Calculated properties

[SevenNet-l3i5 (machine-learned potential)] ordered In0.5Ga0.5Te0.5Se0.5 (P2/m): formation energy = -0.31 eV/atom
[PBEsol] Si3CGe2 (I-4m2), neutral carbon vacancy, 30-atom cell: mean outward shift of the defect site's first shell of neighbours = -0.013 Å, largest shift of a host atom = 0.249 Å
[HSE03] beta-HgS (F-43m), (110) surface, 12.5 Å film: electron affinity = 4.90 eV
[rVV10] rhombohedral chromium(III) chloride, two-dimensional structure, 2 layers: ionization energy = 6.82 eV